Sr<sub>6</sub>Te<sub>3</sub>S<sub>2</sub>Se (C2) by r2SCAN+D3(BJ)-ATM (remark: doubtful) => CBM effective mass 0.39 m0
TaNbW8Mo2 (Cm) by optB86b-vdW (remark: doubtful: it includes the strain energy of another functional's geometry) => enthalpy of formation -0.06 eV per atom